{"compound": "bare amorphous HfO2 surface", "system": "bis(ethylcyclopentadienyl)ruthenium adsorbed on a full inhibitor layer of (dimethylamino)trimethylsilane (bound by SiMe3(NMe2) → SiC3H9* + C2H6N*; 0.8 per nm²), 1.19 nm² periodic slab model", "method": "transition-state theory on HSE06-D3(BJ)//r2SCAN+rVV10", "remark": "not checked against measurements; one patch of a glass that a learned potential made; with estimated vibrations", "Arrhenius activation energy of molecular desorption at 250 °C [eV]": 1.23, "log10 of the first-order rate constant for molecular desorption in s⁻¹ at 150 °C": 3.5, "log10 of the first-order rate constant for molecular desorption in s⁻¹ at 250 °C": 6.4, "log10 of the first-order rate constant for molecular desorption in s⁻¹ at 350 °C": 8.3}
{"compound": "clean copper (111) surface", "system": "reaction Ru(EtCp)2 → C14H17Ru* + H* (by C-H scission; Ru(EtCp)2 = bis(ethylcyclopentadienyl)ruthenium) at a full inhibitor layer of 1-hexene (bound by BuCHCH2 → C6H11* + ½ H2; 2.7 per nm²), less one molecule per cell,, surface cell area 1.48 nm², p = 10 Pa", "method": "transition-state theory on optB88-vdW//r2SCAN+rVV10", "remark": "not checked against measurements; an unconfirmed saddle; assumes that the H is carried off; with estimated vibrations", "log₁₀ of the net reaction rate per surface site (s⁻¹) at 150 °C, side reactions ignored": -1.7, "log₁₀ of the net reaction rate per surface site (s⁻¹) at 250 °C, side reactions ignored": -0.3, "log₁₀ of the net reaction rate per surface site (s⁻¹) at 350 °C, side reactions ignored": -0.3}
{"compound": "(2×1)-O/Mo(110) with 1/2 ML of O at 3-fold sites", "system": "bis(ethylcyclopentadienyl)ruthenium adsorbed on a full inhibitor layer of butanethiol (bound by BuSH → C4H9S* + ½ H2; 5.0 per nm²), less one molecule per cell,, surface cell area 1.82 nm², p = 10 Pa", "method": "transition-state theory on rev-vdW-DF2//r2SCAN+rVV10", "remark": "not checked against measurements; a better pose may have been missed; the reference layer relaxed to a lower form; with estimated vibrations", "log10 θeq of the intact molecule at 250 °C, neglecting reactions": -9.7}
{"compound": "bare TiN(100)", "system": "reaction Ru(tmm)(CO)3 → Ru(tmm)(CO)2* + CO* (Ru(tmm)(CO)3 = tricarbonyl(trimethylenemethane)ruthenium) at a full inhibitor layer of iodoethane (bound by EtI → C2H5* + I*; 1.7 per nm²), 1.78 nm² cell", "method": "rev-vdW-DF2//r2SCAN+rVV10", "remark": "not checked against measurements; an unconfirmed saddle", "transition-state energy relative to the separated reactants [eV]": 0.03, "ΔETS, inhibited minus uninhibited surface, each at its best site [eV]": 0.33}
{"compound": "amorphous SiO2 surface with an OH density of 4.1 nm⁻²", "system": "reaction AlH3(NMe3) → AlH3* + NMe3 (AlH3(NMe3) = trihydrido(trimethylamine)aluminium), surface cell area 1.45 nm², p = 10 Pa", "method": "transition-state theory on r2SCAN+rVV10", "remark": "this method missed its lab check on sticking probabilities; one patch of a glass that a learned potential made; the saddle may be that of another motion; the slab has a lower form", "log10 of the forward prefactor in s⁻¹ at 250 °C, with the adsorbed state as the initial state": 13.2, "lg(k/s⁻¹) for the reaction starting from the adsorbed state, 250 °C": 4.6}
{"compound": "clean rhodium (111) surface", "system": "MoO2Cl2 adsorbed, 0.99 nm² periodic slab model", "method": "transition-state theory on rev-vdW-DF2//r2SCAN+rVV10", "remark": "this method missed its lab check on desorption; its electronic state is in doubt; r2SCAN+rVV10's magnetism here may be an artefact", "Arrhenius activation energy of molecular desorption at 250 °C [eV]": 1.71, "log10 of the first-order rate constant for molecular desorption in s⁻¹ at 150 °C": -3.1, "log10 of the first-order rate constant for molecular desorption in s⁻¹ at 250 °C": 0.8, "log10 of the first-order rate constant for molecular desorption in s⁻¹ at 350 °C": 3.4, "log10 of the first-order rate constant for molecular desorption in s⁻¹ at 450 °C": 5.3}
{"compound": "Ge(100)-2×1:H, with a single H on every dimer atom", "system": "reaction Si2H6 → SiH3* + SiH3*, 1.28 nm² periodic slab model", "method": "rev-vdW-DF2//r2SCAN+rVV10", "remark": "not checked against measurements", "reaction energy to the adsorbed products relative to the separated reactants (annealed surface) [eV]": 1.01}
{"compound": "bare Ru(0001)", "system": "reaction PC4H11O3* + PC4H10O3* → P2C8H19O5* + H2O* at a full inhibitor layer of butylphosphonic acid (bound by BuPO3H2 → PC4H10O3* + ½ H2; 5.7 per nm²), 1.57 nm² cell", "method": "transition-state theory on optB88-vdW//r2SCAN+rVV10", "remark": "r2SCAN+rVV10 missed its lab check on layers' densities and losses; a lower path may exist; other bonds change too; the products may lie far above their lowest places; with estimated vibrations", "log kb (base 10, backward reaction, s⁻¹) at 250 °C": 6.8}